First-principles data

Q: What does HSE06 on r2SCAN geometries give for a Zn atom (bonded to 4 O; to 5 O without the defect; 3.72 Å from the defect) at an O vacancy (charge +2; the missing O was bonded to 2 In, 1 Ga and 1 Zn; nearest metals Ga at 2.1 Å, In at 2.4 Å, Zn at 2.6 Å, In at 2.8 Å and Zn at 3.2 Å) in amorphous InGaZnO4 (remark: such values missed their lab check; a learned potential made the glass; includes a lasting rearrangement of the glass)?
A: The ⁶⁷Zn quadrupole coupling constant (C_Q) is 24.8 MHz.